We ran DFT-HSE06 on In on the Ti site in rutile (TiO2) (remark: further charges may be stable) and found that its zero phonon line (electron capture at charge 0) is 3.14 eV, its relaxation energy (electron capture at charge 0) is 1.24 eV, its mean phonon energy (electron capture at charge 0) is 57 meV, its lower bound on the Huang Rhys factor (electron capture at charge 0) is 21.7, its classical barrier to nonradiative capture (electron capture at charge 0) is 0.72 eV and its emission peak if radiative (electron capture at charge 0) is 1.90 eV.

We ran r2SCAN with HSE06 band edges on a vacancy on the S sublattice in FeAsS (space group #14) and found that its transition level above valence band (+1/0) is 0.60 eV, its transition level below conduction band (+1/0) is 0.68 eV, its transition level above valence band (0/-1) is 0.75 eV, its transition level below conduction band (0/-1) is 0.53 eV, its transition level above valence band (-1/-2) is 1.19 eV and its transition level below conduction band (-1/-2) is 0.10 eV.

We ran r2SCAN with HSE06 band edges on Sr on the Ag site in alpha-AgGaO2 (space group #166) (remark: further charges may be stable) and found that its transition level above valence band (+1/0) is 1.98 eV and its transition level below conduction band (+1/0) is 0.04 eV.

When N on the O site in Bi6Ti3TeO18 (space group #1) (at (0.39, 0.36, 0.41), Wyckoff 1a) is calculated with r2SCAN with HSE06 band edges, the zero phonon line (electron capture at charge 0) is 2.28 eV, the relaxation energy (electron capture at charge 0) is 1.11 eV, the mean phonon energy (electron capture at charge 0) is 54 meV, the lower bound on the Huang Rhys factor (electron capture at charge 0) is 20.5, the classical barrier to nonradiative capture (electron capture at charge 0) is 0.31 eV and the emission peak if radiative (electron capture at charge 0) is 1.17 eV.

We ran r2SCAN+rVV10 with HSE06 band edges on Hg vacancy in HgCd2S3 (space group Cmc21) (remark: further charges may be stable) and found that its zero phonon line (electron capture at charge +2) is 0.83 eV and its relaxation energy (electron capture at charge +2) is 1.07 eV.

When F on O's site in La2WO6 (space group Pmn21) (site 2a at 0 0.01 0.54) is calculated with DFT-HSE06 (remark: further charges may be stable), the transition level above valence band (+1/0) is 3.75 eV and the transition level below conduction band (+1/0) is 0.59 eV.

We ran r2SCAN with HSE06 band edges on Al on the Zn site in LaZnSbO (space group #129) and found that its transition level above valence band (+1/0) is 0.58 eV and its transition level below conduction band (+1/0) is 0.00 eV.

When a neutral vacancy on the Ca sublattice in Ca11Al14O32 (space group #5) (Wyckoff position 2a at (0, 0, 0), Ca-rich limit) is calculated with DFT-r2SCAN, the formation energy is 9.5 eV.

When Si on the Al site in GaAlTe3 (space group #9) is calculated with r2SCAN+rVV10 with HSE06 band edges, the transition level above valence band (+1/-1) is 1.02 eV and the transition level below conduction band (+1/-1) is 0.38 eV.

When a dilute solid solution of aluminum in TaNiB2 (space group #62) is calculated with DFT-r2SCAN (remark: it replaces Ta), the heat of solution at saturation is 1.43 eV and the change of volume is -1.6 Å³ per solute atom.

We ran r2SCAN+rVV10 on a random alloy of As2Te2.667Se0.333 (space group C2/m) and found that its volume is 29 Å³ per atom.

We ran r2SCAN+rVV10 with HSE06 band edges on a vacancy on the In sublattice in HgInAsSe (space group #160) (defect formation energy minimized over growth conditions) and found that its formation energy with Fermi level at valence band top (charge +1) is 2.05 eV, its formation energy with Fermi level at valence band top (charge 0) is 2.25 eV and its formation energy with Fermi level at valence band top (charge -1) is 2.98 eV.

We ran r2SCAN+rVV10 on the (100) surface of NbBr4 (space group C2/m) (ending in Br over Br and 2 Br) and found that its tensile surface stress averaged over directions is 0.0 N/m.

We ran DFT-HSE06 on MgNiO3(100) surface (space group #62) (top layer 2 O, then Mg, from the bulk band edges) and found that its ionization energy is 7.7 eV.

We ran DFT-r2SCAN on a hole trapped by its own lattice distortion in zinc blende MgS and found that its trapping energy is 0.23 eV, its level above valence band is 1.07 eV and its distortion energy is 0.84 eV.

When N on the O site in SmBO3 (space group #2) (2i site at (0.38, 0.83, 0.8)) is calculated with r2SCAN with HSE06 band edges (remark: 4f levels left out), the transition level above valence band (+1/0) is 0.98 eV, the transition level below conduction band (+1/0) is 5.99 eV, the transition level above valence band (0/-1) is 2.41 eV and the transition level below conduction band (0/-1) is 4.56 eV.

When a random alloy of Bi12Ge0.667Sn0.333O20 (space group I23) is calculated with DFT-r2SCAN, the volume is 16 Å³ per atom.

We ran DFT-r2SCAN on the (101) surface of SrAg2Sn2 (space group I4/mmm) (ending in Ag over Sn and, on the other side, ending in Sr over Ag) and found that its mean surface energy is 0.77 J/m² and its mean tensile surface stress averaged over directions is 0.5 N/m.

We ran DFT-r2SCAN on interstitial Co (Co_{i}) diffusion in tetragonal SrTiO3 (+2 charge state, unpaired electrons: 1) (remark: The search reached its limit of time before it had tried every likely hop, so a lower path is likelier than usual; If the spin changes on the way, to 3 unpaired electrons, the barrier in r2SCAN could be as low as 1.56 eV; If the spin changes on the way, to 3 unpaired electrons, the barrier in HSE06 could be as low as 1.48 eV; this method missed its lab check) and found that its migration barrier (in all three dimensions) is 1.70 eV.

We ran DFT-HSE06 on LaInTeO6(0001) surface (space group #149) (top layer a half-occupied layer of La, then 3 O, from the bulk band edges) and found that its ionization energy is 6.1 eV.

When BaAu2Al(001) surface (space group #62) (top layer Au, then Al) is calculated with DFT-r2SCAN, the tensile surface stress averaged over directions is 0.7 N/m.

When Mg vacancy in MgGa2O4 (space group P4122) (in the growth that favours it most) is calculated with r2SCAN with HSE06 band edges, the formation energy with Fermi level at valence band top (charge +2) is 2.96 eV, the formation energy with Fermi level at valence band top (charge -1) is 5.50 eV and the formation energy with Fermi level at valence band top (charge -2) is 7.84 eV.

We ran DFT-r2SCAN on the (100) surface of Sc3CoIn2 (space group P4/mmm) (ending in 3 Sc over CoIn2 and, on the other side, ending in CoIn2 over 3 Sc) and found that its mean surface energy is 1.61 J/m² and its mean tensile surface stress averaged over directions is 0.9 N/m.

We ran r2SCAN+rVV10 on Ti5P2Te4 (space group #166) and found that its exfoliation energy is 23.4 meV/Å², its exfoliation energy is 25 meV/atom, its exfoliation energy from a better stacking is 24.1 meV/Å², its layer states at Fermi level is 0.30 per eV per atom and its layer work function is 5.20 eV.

When skutterudite Co2Ge3S3(11-20) surface (top layer Ge2S2, then Co4Ge2S2, from the bulk band edges) is calculated with DFT-HSE06, the electron affinity is 3.8 eV.

We ran r2SCAN+rVV10 with HSE06 band edges on F on the Te site in Zn4Te3Se (space group #215) (defect formation energy minimized over growth conditions) and found that its formation energy with Fermi level at valence band top (charge +1) is 0.59 eV, its formation energy with Fermi level at valence band top (charge 0) is 2.33 eV and its formation energy with Fermi level at valence band top (charge -1) is 3.17 eV.

We ran DFT-r2SCAN on pyrochlore Ca2Ru2O7 and found that its magnetic moment is 0.0 μB per atom.

We ran r2SCAN with HSE06 band edges on a Ga-on-Cu antisite in CuGaSeS (space group #24) and found that its unpaired electrons (charge +2) is 0.00, its unpaired electrons (charge +1) is 1 and its unpaired electrons (charge 0) is 0.00.

We ran r2SCAN+rVV10 on Pd3PtTe8 (space group #12) and found that its volume is 25 Å³ per atom.

We ran r2SCAN with HSE06 band edges on a vacancy on the Cu sublattice in Cu6TaNbSe8 (space group #216) (defect formation energy minimized over growth conditions) and found that its formation energy with Fermi level in mid gap is 0.11 eV.

When monoclinic Cr3Te4 is calculated with r2SCAN+rVV10, the volume is 25 Å³ per atom.

We ran DFT-r2SCAN on Co3Al2Si3(001) surface (space group #2) (top layer Si, then Co and Si and, on the other side, top layer Al, then Co and Si) and found that its mean surface energy is 1.65 J/m² and its mean tensile surface stress averaged over directions is 3.2 N/m.